First-principles data

- alpha-Al2O3 [R-3c], vanadium (V, which isn't a vacancy) on Al's site: HSE06 d_min(V–O), q = -1 2.01 Å, V displacement from the ideal lattice site, charge state -1 0.00 Å
- Pb2ZrTiO6 [R3m], vanadium (V, which isn't a vacancy) on Zr's site: DD-RSH-CAM d_min(V–O), q = -2 2.11 Å, V displacement from the ideal lattice site, charge state -2 0.13 Å, d_min(V–O), q = -3 2.10 Å, V displacement from the ideal lattice site, charge state -3 0.13 Å
- ferroelectric orthorhombic HfO2, vanadium dopant on a Hf site: r2SCAN d_min(V–O), q = -2 2.09 Å, V displacement from the ideal lattice site, charge state -2 0.26 Å
- B-Ta2O5 [C2/c], vanadium (V, which isn't a vacancy) on Ta's site: r2SCAN (remark: this charge state isn't settled) d_min(V–O), q = +2 1.67 Å, V displacement from the ideal lattice site, charge state +2 0.22 Å